First-principles data

HSE06 on r²SCAN geometries predicts that an O atom (bonded to 1 In and 3 Zn; 3.19 Å from the defect) at an O vacancy holding one H (charge +1; as H on metal; the missing O was bonded to 1 In and 3 Zn; nearest metals Zn at 1.9 Å, Zn at 2.0 Å, Zn at 2.1 Å, Zn at 2.7 Å and In at 3.0 Å) in amorphous In-Zn-O with In:Zn = 1:1 (remark: such values missed their lab check; a learned potential made the glass; includes a lasting rearrangement of the glass) has a quadrupole coupling C_Q of ¹⁷O of -1.83 MHz.

DFT-r2SCAN predicts that an O atom (bonded to 1 In, 1 Ga and 1 Zn; 3.57 Å from the defect) at an O vacancy (charge +2; the missing O was bonded to 2 In and 1 Ga; nearest metals In at 2.6 Å, In at 2.6 Å, Zn at 2.8 Å, In at 2.9 Å and Ga at 3.1 Å) in InGaZnO4 (amorphous, quench rate = 270 K/ps) (remark: such values missed their lab check; a learned potential made the glass) has a quadrupole coupling C_Q of ¹⁷O of 6.38 MHz and a field-gradient asymmetry η of 0.70.

DFT-r2SCAN gives an O atom (bonded to 3 Ga; 3.02 Å from the defect) at an O vacancy holding one H (charge -1; as H on metal; the missing O was bonded to 3 Ga; nearest metals Ga at 1.6 Å, Ga at 1.6 Å, Ga at 2.1 Å, Ga at 3.3 Å and Ga at 3.4 Å) in Ga2O3 with an amorphous structure (remark: such values missed their lab check; a learned potential made the glass; metals trap two of the electrons, and in HSE06 such forms are almost never as stable as charge +1) a quadrupole coupling C_Q of ¹⁷O of 6.31 MHz and a field-gradient asymmetry η of 0.41.

HSE06 on r²SCAN geometries predicts that an O atom (neighbours Zn at 1.90 Å (which has 3 O), Ga at 1.93 Å (4 O), Zn at 1.95 Å (4 O), Zn at 2.21 Å (4 O); 2.63 Å from the defect) at an O vacancy holding one H (charge +1; as H on metal; the missing O was bonded to 1 Ga and 3 Zn; nearest metals Ga at 1.7 Å, Zn at 2.1 Å, Zn at 2.4 Å, Zn at 2.8 Å and Zn at 3.3 Å) in amorphous In-Ga-Zn oxide (In:Ga:Zn = 1:3:6) (remark: such values missed their lab check; a learned potential made the glass) has a quadrupole coupling C_Q of ¹⁷O of 3.93 MHz and a field-gradient asymmetry η of 0.37.